Simulation summary

Q: What does DFT-r2SCAN give for diffusion of the pair of substitutional S and a vacancy on Ti sites along the (011) twin boundary in C54 TiSi2 (with a the shortest axis and c the longest) (remark: not checked against measurements; the defect's lowest form includes an antisite, and might come apart)?
A: The E_seg relative to the same defect in bulk TiSi2 (negative = bound) is -0.94 eV.